Simulation summary

formula	method	ideal work of separation [J/m^2]	shortest film–substrate distance [Å]	potential step due to the interface dipole [eV]
tetragonal InGaAs$_{2}$ (100) [zincblende (110)]/trigonal zirconium diselenide (0001) interface	r2SCAN+rVV10	0.25	3.18	-0.36